First-principles data

- Si dangling bond (backed by three O) with added F near the interface of SiO2 on Si0.5Ge0.5(001) strained to Si, 3.2 Å into the amorphous SiO2 from interface 2: hybrid DFT (HSE06) (remark: one site in one model; the site was built around H, so may be tight; a lower structure may be missing; not checked against measurements) passivation reaction energy (negative if exothermic) exchanging atoms with F2 molecules (Fermi level at mid-gap of Si0.5Ge0.5) -6.17 eV, passivation reaction energy (negative if exothermic) from HF, releasing 1/2 H2 (Fermi level at mid-gap of Si0.5Ge0.5) -3.27 eV
- an N dangling bond (backed by two Si and one Ga) with added F near the interface of Si3N4 on the polar faces of GaN, 1.3 Å into the amorphous Si3N4 from interface 1, the Ga face, (0001), of GaN against Si3N4: HISS (remark: one site in one model; the site was built around H, so may be tight; a lower structure may be missing; the passivant doesn't stay bonded at the defect; the defect moves or rebonds away from this site; not checked against measurements) passivation reaction energy (negative if exothermic) exchanging atoms with F2 molecules (Fermi level at mid-gap of GaN) -1.83 eV, passivation reaction energy (negative if exothermic) from HF, releasing 1/2 H2 (Fermi level at mid-gap of GaN) 1.21 eV